Simulation summary

Crystal & Space group & System & Method & Remark & Formation enthalpy [eV] \\
\hline
Ge7Si & Amm2 & neutral Ge-on-Si antisite, 32-atom cell, Ge-rich & PBEsol & - & 0.03 \\
aluminum indium gallium nitride (Al2InGa9N12) & Cm, #8 & neutral nitrogen monovacancy (site 1 of 8), relative to the pure elements, supercell of 24 atoms & TPSS & doubtful: it includes the strain energy of another functional's geometry & 3.47 \\
GeIn2Te4 & - & neutral indium-on-germanium antisite in a sheet, relative to the pure elements, supercell of 28 atoms & LDA & doubtful: it includes the strain energy of another functional's geometry & -0.68 \\
Cd3ZnS3Se & Ima2 & neutral O interstitial, 32-atom cell, from the pure elements & LDA & doubtful: it includes the strain energy of another functional's geometry & -0.39 \\
rock-salt lanthanum antimonide & Fm-3m, #225 & neutral antimony monovacancy, 32-atom supercell, La-rich conditions & r²SCAN+rVV10 & doubtful: it includes the strain energy of another functional's geometry & 0.60 \\
Ge3Si3N8 & Pm, #6 & neutral germanium monovacancy (site 2 of 3), relative to the pure elements, supercell of 42 atoms & PBE+D3 & doubtful: it includes the strain energy of another functional's geometry & 8.56 \\
Ti2MoNi intermetallic & Fm-3m, #225 & neutral titanium-on-nickel antisite, relative to the pure elements, supercell of 32 atoms & PBEsol & - & 1.25 \\
copper indium gallium oxide (Cu2InGaO4) & P-3m1, #164 & neutral copper monovacancy, relative to the pure elements, supercell of 32 atoms & PW91 & doubtful: it includes the strain energy of another functional's geometry & 1.10 \\
LaYO3 & P3m1 & neutral Y vacancy, 30-atom cell, from the pure elements & PBEsol & - & 13.27 \\
IrCu & P4/mmm & neutral Cu vacancy, 32-atom cell, Cu-rich & PBEsol & - & 1.65 \\
γ-MoC & P-6m2 & neutral C vacancy, 36-atom cell, Mo-rich & PBE & - & 1.65 \\
Cd2SSe & P-4m2, #115 & neutral sulfur-on-selenium antisite, relative to the pure elements, supercell of 32 atoms & PET-OMat-S (machine-learned potential) & - & -0.05 \\
hafnium tantalum carbide (Hf4TaC5) & I4/m, #87 & neutral carbon monovacancy (next to 4 Hf and 2 Ta), relative to the pure elements, supercell of 30 atoms & MACE-MPA-0 (machine-learned potential) & - & 1.26 \\
cobalt nickel silicide (CoNi3Si4) & Pm, #6 & neutral cobalt-on-silicon antisite (site 1 of 4), relative to the pure elements, supercell of 32 atoms & r2SCAN & doubtful: it includes the strain energy of another functional's geometry & 2.20 \\
Ge5SiN8 & I-4 & neutral Cu interstitial, 28-atom cell, from the pure elements & r2SCAN & doubtful: it includes the strain energy of another functional's geometry & 6.34 \\
rubidium copper sulfide (RbCu4S3) & P4/mmm, #123 & neutral rubidium monovacancy, relative to the pure elements, supercell of 32 atoms & MACE-MPA-0 (machine-learned potential) & - & 2.02 \\